DFT results

gaseous W(NH2), name: amidotungsten by r2SCAN-D4//ωB97X-D3(BJ) (remark: a ground state's spin is unsure) → quartet-to-sextet electronic energy change -0.19 eV